First-principles data

- a-InGaZnO (In:Ga:Zn = 4:2:3), O atom (neighbours Ga at 1.87 Å (which has 4 O), In at 2.13 Å (6 O), In at 2.16 Å (5 O)), defect-free, quenched sample 6, 1 eV broadening, energy scale calibrated to ZnO's measured peak: r2SCAN with half a core hole (remark: such values missed their lab check; a learned potential made the glass) O K-edge XAS peak position (5th of 6 peaks) 543.2 eV, O K-edge XAS peak position (6th of 6 peaks) 545.3 eV
- amorphous In-Zn oxide (In:Zn = 2:1), O atom (neighbours Zn at 1.93 Å (which has 4 O), Zn at 2.07 Å (3 O), In at 2.16 Å (6 O), In at 2.41 Å (6 O); 3.54 Å from the defect) at an O vacancy (charge 0; the missing O was bonded to 1 In and 2 Zn; nearest metals Zn at 1.7 Å, In at 1.8 Å, Zn at 2.4 Å, In at 3.5 Å and In at 3.5 Å), 1 eV broadening, energy scale calibrated to ZnO's measured peak: LAK with a full core hole on r2SCAN geometries (remark: such values missed their lab check; a learned potential made the glass; includes a lasting rearrangement of the glass) O K-edge XAS peak position (5th of 5 peaks) 544.2 eV
- amorphous phase of InGaZnO₄ (3 K/ps quench), O atom (neighbours Ga at 1.93 Å (which has 4 O), In at 2.11 Å (5 O), In at 2.20 Å (5 O)), defect-free, quenched sample 6, 1 eV broadening, energy scale calibrated to ZnO's measured peak: r2SCAN with a full core hole (remark: such values missed their lab check; a learned potential made the glass) O K-edge XAS peak position (5th of 5 peaks) 546.4 eV